At the DFT (r2SCAN) level, hydrogen at the Σ5 (001) twist grain boundary in face-centered cubic rhodium (one solute atom per 0.72 nm²) (remark: only its sign was checked against measurements) shows a solute-induced change in the work of separation per solute atom in the Rice-Wang model, lowest-energy site on either fracture surface (negative = embrittling) of -0.60 eV and a segregation-induced change in ideal work of fracture per unit area, solute at its most stable site on either fracture surface of -0.13 J/m².